DFT results

orthorhombic Y2Hf3TiIr4 (C222) by PET-OMat-S (machine-learned potential) -> aggregate shear-wave velocity VS 1.612 km s⁻¹, elastic Debye temperature θD 196.0 K
orthorhombic Ru2CuAg (Pmmm) by PBEsol -> aggregate shear-wave velocity VS 2.355 km s⁻¹, elastic Debye temperature θD 328.8 K
orthorhombic Ca2CdBi2 (Cmc2_1) by r2SCAN -> aggregate shear-wave velocity VS 1.722 km s⁻¹, elastic Debye temperature θD 180.2 K
monoclinic Co2Ni4Pt3 (C2/m) by EAM (force field) -> aggregate shear-wave velocity VS 2.018 km s⁻¹, elastic Debye temperature θD 294.1 K
monoclinic GaAl2BSb4 (Pm) by PBEsol -> aggregate shear-wave velocity VS 2.671 km s⁻¹, elastic Debye temperature θD 298.8 K
monoclinic Au2AsPO8 (C2) by SevenNet-0 (machine-learned potential) -> aggregate shear-wave velocity VS 1.534 km s⁻¹, elastic Debye temperature θD 203.0 K
orthorhombic Ga4S4TeSe (Imm2) by PBEsol -> aggregate shear-wave velocity VS 2.197 km s⁻¹, elastic Debye temperature θD 248.2 K
Mg6TaNbN6 (Amm2) by PET-OMat-S (machine-learned potential) -> aggregate shear-wave velocity VS 3.220 km s⁻¹, elastic Debye temperature θD 452.6 K
hexagonal Hf2VC (P6_3/mmc) by PBEsol -> aggregate shear-wave velocity VS 2.156 km s⁻¹, elastic Debye temperature θD 289.2 K
rhombohedral LuInC3N6 (R3) by PET-MAD-S 1.6 (machine-learned potential) -> aggregate shear-wave velocity VS 2.352 km s⁻¹, elastic Debye temperature θD 320.6 K
orthorhombic Ba2MgP2 (Cmc2_1) by PBEsol -> aggregate shear-wave velocity VS 2.462 km s⁻¹, elastic Debye temperature θD 263.6 K
CoWF6 (R-3) by PBEsol -> aggregate shear-wave velocity VS 1.862 km s⁻¹, elastic Debye temperature θD 253.5 K
Cs2Ac2SeS3 (Pm) by PET-OMat-S (machine-learned potential) -> aggregate shear-wave velocity VS 1.865 km s⁻¹, elastic Debye temperature θD 186.2 K
InAl2GaO6 (Cm) by SevenNet-0 (machine-learned potential) -> aggregate shear-wave velocity VS 3.399 km s⁻¹, elastic Debye temperature θD 507.8 K
rhombohedral Lu2FeZnO6 (R-3) by PBEsol -> aggregate shear-wave velocity VS 2.348 km s⁻¹, elastic Debye temperature θD 357.4 K
triclinic MgHgSi2As3P (P1) by PBEsol -> aggregate shear-wave velocity VS 2.526 km s⁻¹, elastic Debye temperature θD 296.4 K
orthorhombic MgCd4SeTe4 (Imm2) by PBEsol -> aggregate shear-wave velocity VS 1.603 km s⁻¹, elastic Debye temperature θD 168.1 K
orthorhombic Ti3Pt3SnSi2 (Imm2) by PBEsol -> aggregate shear-wave velocity VS 2.708 km s⁻¹, elastic Debye temperature θD 347.5 K
MgSiPSb (I212121) by BEEF-vdW -> aggregate shear-wave velocity VS 2.820 km s⁻¹, elastic Debye temperature θD 317.4 K
triclinic Ba2Sn3PbO6 (P1) by MACE-MPA-0 (machine-learned potential) -> aggregate shear-wave velocity VS 1.580 km s⁻¹, elastic Debye temperature θD 185.6 K
Ag4SrPbO4 (C2) by r2SCAN -> aggregate shear-wave velocity VS 1.258 km s⁻¹, elastic Debye temperature θD 161.3 K
Fr2Ag5AuS4 (C2/m) by PET-MAD-S 1.6 (machine-learned potential) (remark: doubtful: it relaxed to a cell whose proportions differ from the given one's by over 8%) -> aggregate shear-wave velocity VS 1.128 km s⁻¹, elastic Debye temperature θD 117.9 K
cubic ordered MgTe0.75S0.25 (P-43m) by vdW-DF2 -> aggregate shear-wave velocity VS 2.291 km s⁻¹, elastic Debye temperature θD 237.6 K
In4BiP3 (P-43m) by r2SCAN -> aggregate shear-wave velocity VS 2.232 km s⁻¹, elastic Debye temperature θD 242.5 K